First-principles data

Q: What does HSE06 give for Ta₈SiC₃ (space group P3̄m1, no. 164)?
A: The density of states N(E) averaged over approximately E_F ± 0.4 eV is 0.269 states/eV per atom, the highest zone-center phonon frequency of the computed cell is 642.0 cm^-1 and the energy of mixing ΔE_mix (reference states: Ta₂C and Ta₂Si, both in space group P3̄m1) is 164.8 meV atom⁻¹.

Q: What does PBEsol give for Ba₂BN₂H (space group R3̄m, no. 166)?
A: The stiffness matrix element C13 is 23.45 GPa, the stiffness matrix element C33 is 31.50 GPa, the stiffness matrix element C44 is 6.34 GPa, the Voigt-Reuss-Hill Poisson ratio ν_VRH is 0.365, the polycrystalline longitudinal sound velocity is 3.377 km s⁻¹ and the transverse acoustic velocity v_T in polycrystalline form is 1.559 km s⁻¹.

Q: What does r²SCANh give for BaSeI (space group C2/m, no. 12)?
A: The calculated bandgap energy is 1.54 eV.

Task: estimate the G0W0+BSE result for SrCaF₄ (space group P4/mmm, no. 123).
Answer: BSE refractive index at 589 nm 1.515

Q: What does rev-vdW-DF2+SOC give for La2Cr2O3S2 (space group I4/mmm) (remark: not the ground state)?
A: The calculated bandgap energy is 0.00 eV.

Q: What does r2SCAN give for Mg₄Pt₃AuGa₂ (space group C2, no. 5)?
A: The average volume per atom is 17.7 Å³/atom.

Task: estimate the HSE06 result for WOBr₃ (space group C2/m, no. 12).
Answer: calculated bandgap energy 0.00 eV

Q: What does PET-OMat-S (machine-learned potential) give for Al₃BN₂Sb₂ (space group Cm, no. 8) (remark: without LO-TO splitting)?
A: The top zone-centre optical mode is 776 cm^-1.